{"formula": "diamond(001)/Pt interface", "xc": "r2SCAN with HSE06 band edges", "remark": "this method failed its lab check", "electron barrier [eV]": 4.40, "hole barrier [eV]": 0.90, "observed": "Pt on C (diamond): Schottky barrier for holes 2 eV (oxidised surface, boron-doped)"}
{"formula": "Tl(0001) coating on bixbyite-structured In₂O₃(110)", "xc": "r2SCAN+rVV10", "spacing [Å]": 2.39}